DFT results

According to ωB97M-V//ωB97X-D3(BJ), gaseous XeF4 (name: xenon tetrafluoride) has a F-centred 2p character of the orbital holding the additional electron in the structurally relaxed anion of 65 %, a Xe-centred 5p character of the orbital holding the additional electron in the structurally relaxed anion of 32 % and a r.m.s. radius of the attached electron's orbital in the geometry-optimised anion of 1.7 Å.
According to ωB97M-V//ωB97X-D3(BJ), gaseous BrF5 (name: bromine pentafluoride) has a F-centred 2p character of the orbital holding the additional electron in the structurally relaxed anion of 50 %, a Br-centred 4p character of the orbital holding the additional electron in the structurally relaxed anion of 46 % and a r.m.s. radius of the attached electron's orbital in the geometry-optimised anion of 1.6 Å.
At the ωB97M-V//ωB97X-D3(BJ) level, gaseous SF5 (name: sulfur pentafluoride) shows a F-centred 2p character of the orbital holding the additional electron in the structurally relaxed anion of 57 %, a S-centred 3s character of the orbital holding the additional electron in the structurally relaxed anion of 21 %, a S-centred 3p character of the orbital holding the additional electron in the structurally relaxed anion of 18 % and a r.m.s. radius of the attached electron's orbital in the geometry-optimised anion of 1.6 Å.